DFT results

We ran DFT-PBEsol on W substituting for Ta in Ba3CaTa2O9 (P-3m1) (1 in 6) and found that its net spin moment of the cell is 1 μB and its largest spin moment on one atom is 0.305 μB.
When a P_O center in PuO2 (Fm-3m) (12.5% P substitution) is calculated with WC, the net spin moment of the cell is 15 μB and the largest spin moment on one atom is 3.839 μB.
When a neutral H_i center in hexagonal Pu2O3 (supercell of 30 atoms) is calculated with DFT-r2SCAN, the net spin moment of the cell is 59 μB and the largest spin moment on one atom is 4.924 μB.
When a Cu_V center in α-Zn3V2O8 (sublattice concentration 1/4) is calculated with DFT-PBEsol, the net spin moment of the cell is 3.955 μB and the largest spin moment on one atom is 0.970 μB.
We ran DFT-r2SCAN on a Ta_Ni center (site 1 of 2) in α-NiMoO4 (C2/m) (sublattice concentration 1/4) (remark: doubtful) and found that its net spin moment of the cell is 5 μB.
We ran DFT-PBEsol on a neutral W_Y center in LiYW2O8 (P2/c) (supercell of 48 atoms) and found that its net spin moment of the cell is 3 μB.
We ran N12 on an Os_Fe center (next to 3 Co, 7 Fe and 4 Ga) in Fe4CoGa2 (R-3m) (sublattice concentration 1/16) (remark: doubtful) and found that its net spin moment of the cell is 34.76 μB.
When a Zr_Ag center (site 1 of 2) in Ag3PS4 (Pmn21) (sublattice concentration 1/12) is calculated with r2SCAN+rVV10, the net spin moment of the cell is 1 μB and the largest spin moment on one atom is 0.270 μB.
When a Re_V center in tetragonal scheelite BiVO4 (sublattice concentration 1/4) is calculated with DFT-PBEsol (remark: doubtful), the net spin moment of the cell is 0.391 μB and the largest spin moment on one atom is 0.106 μB.
We ran OFR2 on a neutral Ga vacancy in Co2Ga2Sn (P-3m1) (30-atom cell) (remark: doubtful) and found that its net spin moment of the cell is 2.814 μB and its largest spin moment on one atom is 0.464 μB.
We ran r2SCAN+D3(BJ) on a F_O center (site 2 of 3) in GeS2O8 (C2/m) (sublattice concentration 1/24) and found that its net spin moment of the cell is 1 μB and its largest spin moment on one atom is 0.271 μB.
We ran optB88-vdW on a neutral Zn_Sn center in ZnGa2SnN4 (I-4) (supercell of 40 atoms) (remark: doubtful: the moment doesn't fit the electron count, so bands are partly filled on this k-mesh) and found that its net spin moment of the cell is 1.088 μB and its largest spin moment on one atom is 0.104 μB.
When a Cu_Li center (site 2 of 2) in hexagonal LiO (P63/mmc) (25% Cu substitution) is calculated with PBEsol+U, the net spin moment of the cell is 1.986 μB and the largest spin moment on one atom is 0.669 μB.
We ran DFT-r2SCAN on a neutral V_N center (next to 3 Al and 1 Sc) in ordered Sc0.5Al0.5N (R3m) (supercell of 32 atoms) (remark: doubtful: the moment doesn't fit the electron count, so bands are partly filled on this k-mesh) and found that its net spin moment of the cell is 0.625 μB and its largest spin moment on one atom is 0.065 μB.
When an Er_Nb center in Mg3Nb6O11 (P-3m1) (sublattice concentration 1/12) is calculated with DFT-HSE06 (remark: doubtful), the net spin moment of the cell is 2 μB and the largest spin moment on one atom is 2.928 μB.
We ran HSE06+D3(BJ) on a Bi_Se center (site 1 of 2) in HfZr3S6Se2 (Cm) (12.5% Bi substitution) (remark: doubtful) and found that its net spin moment of the cell is 0.500 μB and its largest spin moment on one atom is 0.152 μB.